Simulation summary

## monoclinic TiTaSe₄ (P2/m)
r2SCAN+D4 results
ρ_calc: 6.71 g/cm^3
energy relative to the most stable decomposition products: 4 meV/atom
density of states at the Fermi level: 0.38 per eV per atom

## monoclinic Cu₂Cd₃Cl₈ (C2/m)
r2SCAN+rVV10 results
ρ_calc: 4.22 g/cm^3
energy relative to the most stable decomposition products: 12 meV/atom
cohesive energy (E_coh): 2.92 eV/atom

## monoclinic SrCaYRuO₆ (Pc)
r2SCAN meta-GGA results
ρ_calc: 5.20 g/cm^3
energy relative to the most stable decomposition products: 17 meV/atom
cohesive energy (E_coh): 5.86 eV/atom

## MgCd2S3 (Cmc21)
r2SCAN+rVV10 results
ρ_calc: 3.96 g/cm^3
energy relative to the most stable decomposition products: 17 meV/atom
cohesive energy (E_coh): 3.36 eV/atom

## hexagonal Ta₂N (P3̄1m)
r2SCAN+rVV10 results
ρ_calc: 15.76 g/cm^3
energy relative to the most stable decomposition products: -113 meV/atom
cohesive energy (E_coh): 8.18 eV/atom
density of states at the Fermi level: 0.29 per eV per atom
observed: Ta2N (P63/mmc): density 15.6 g/cm³ (300 K, bulk material), cohesive energy 7.98 eV per atom (atomization enthalpy at 298 K, thermochemical cycle)

## orthorhombic Sc₄NiTe (Pnma)
r2SCAN meta-GGA results
ρ_calc: 4.81 g/cm^3
energy relative to the most stable decomposition products: 13 meV/atom
cohesive energy (E_coh): 4.47 eV/atom
density of states at the Fermi level: 0.89 per eV per atom

## Pd2SnAs (P21/c)
r2SCAN+rVV10 results
ρ_calc: 9.31 g/cm^3
energy relative to the most stable decomposition products: 51 meV/atom
cohesive energy (E_coh): 4.28 eV/atom
density of states at the Fermi level: 0.40 per eV per atom

## Sr2La2MgTi3O12 (P1)
HSE06 hybrid DFT results
ρ_calc: 5.63 g/cm^3
energy relative to the most stable decomposition products: 18 meV/atom

## rhombohedral BaZr(BO₃)₂ (R3̄c)
r2SCAN meta-GGA results
ρ_calc: 4.37 g/cm^3
energy relative to the most stable decomposition products: -29 meV/atom
cohesive energy (E_coh): 6.87 eV/atom

## rhombohedral Ru₅ZnSi₄ (R3̄m)
r2SCAN meta-GGA results
ρ_calc: 9.09 g/cm^3
energy relative to the most stable decomposition products: -13 meV/atom
cohesive energy (E_coh): 5.75 eV/atom
density of states at the Fermi level: 0.25 per eV per atom

## monoclinic Ba₇ScTa₁₆O₄₈ (Cm)
B3LYP results
ρ_calc: 6.77 g/cm^3
energy relative to the most stable decomposition products: 43 meV/atom

## ScGe2 (Cmcm)
r2SCAN meta-GGA results
ρ_calc: 5.72 g/cm^3
energy relative to the most stable decomposition products: 20 meV/atom
cohesive energy (E_coh): 4.50 eV/atom
density of states at the Fermi level: 0.37 per eV per atom

## tetragonal Ra₂VO₄ (I4/mmm)
r2SCAN+U results
ρ_calc: 8.27 g/cm^3
energy relative to the most stable decomposition products: 60 meV/atom

## AgTa2Te4 (C2/m)
HSE06 hybrid DFT results
ρ_calc: 9.12 g/cm^3
energy relative to the most stable decomposition products: 45 meV/atom

## Rh26Pd39C (R-3), no spin
r2SCAN meta-GGA results
ρ_calc: 12.00 g/cm^3
cohesive energy (E_coh): 4.64 eV/atom
density of states at the Fermi level: 1.78 per eV per atom

## InPS4 (I-4)
r2SCAN+rVV10 results
ρ_calc: 3.16 g/cm^3
energy relative to the most stable decomposition products: 1 meV/atom
cohesive energy (E_coh): 3.58 eV/atom
observed: density 3.177 g/cm³ (tetragonal, calculated from X-ray cell)

## orthorhombic MgPt₂Ga₂ (Pmmn)
r2SCAN meta-GGA results
ρ_calc: 11.00 g/cm^3
energy relative to the most stable decomposition products: 24 meV/atom
cohesive energy (E_coh): 4.48 eV/atom
density of states at the Fermi level: 0.32 per eV per atom

## rhombohedral CsYS₂ (R3̄m)
r2SCAN+rVV10 results
ρ_calc: 4.14 g/cm^3
energy relative to the most stable decomposition products: -109 meV/atom
cohesive energy (E_coh): 5.00 eV/atom

## rhombohedral Sr₃Al₂O₆ (R3̄)
r2SCAN meta-GGA results
ρ_calc: 4.06 g/cm^3
energy relative to the most stable decomposition products: 29 meV/atom
cohesive energy (E_coh): 5.88 eV/atom

## hexagonal Nb₂Fe₃Co (P6₃/mmc)
DFT (PBEsol) results
ρ_calc: 9.18 g/cm^3
energy relative to the most stable decomposition products: 5 meV/atom
density of states at the Fermi level: 1.40 per eV per atom

## KLiF2 (P4/nmm)
r2SCAN+rVV10 results
ρ_calc: 2.71 g/cm^3
energy relative to the most stable decomposition products: 5 meV/atom
cohesive energy (E_coh): 4.16 eV/atom

## orthorhombic Ho₂Ir₂Si (Immm)
r2SCAN meta-GGA results
ρ_calc: 12.76 g/cm^3
energy relative to the most stable decomposition products: 55 meV/atom
density of states at the Fermi level: 0.66 per eV per atom

## hexagonal PrAuPb (P6₃/mmc)
r2SCAN meta-GGA results
ρ_calc: 11.24 g/cm^3
energy relative to the most stable decomposition products: 133 meV/atom
density of states at the Fermi level: 0.32 per eV per atom

## trigonal Be₃₅WSe₃₆ (P3m1)
r2SCAN meta-GGA results
ρ_calc: 4.41 g/cm^3
cohesive energy (E_coh): 4.07 eV/atom